Computed values

r²SCAN+rVV10 run on a shorted capacitor of tetragonal (P4mm) PbTiO3 (001) between SrO-ended SrRuO3(001) electrodes, 17 cation planes thick, ending in TiO2, cubic perovskite SrRuO3 strained to fit the film, abrupt single-domain model, with Zr in place of all the outermost cations at its top interface, polarized away from the top interface, at the interface that the polarization points toward (remark: not checked against measurements) finished: areal density of Ti(film)–O(electrode) contacts = 6.6 per nm², shortest Ti(film)–O(electrode) distance = 1.80 Å, mean contact distance d(Ti_film–O_electrode) = 1.80 Å, areal density of O(film)–Sr(electrode) contacts = 26.6 per nm², shortest O(film)–Sr(electrode) distance = 2.98 Å, mean contact distance d(O_film–Sr_electrode) = 2.98 Å
r²SCAN+rVV10 run on tetragonal-phase (P4mm) BaTiO3(001) with SrO-terminated SrRuO3(001) top and bottom contacts shorted together, 13 cation planes thick, ending in TiO2, cubic perovskite SrRuO3 strained to fit the film, abrupt single-domain model, at the interface that the polarization points away from (remark: not checked against measurements) finished: areal density of Ti(film)–O(electrode) contacts = 6.4 per nm², shortest Ti(film)–O(electrode) distance = 1.96 Å, mean contact distance d(Ti_film–O_electrode) = 1.96 Å, areal density of O(film)–Sr(electrode) contacts = 25.4 per nm², shortest O(film)–Sr(electrode) distance = 2.70 Å, mean contact distance d(O_film–Sr_electrode) = 2.70 Å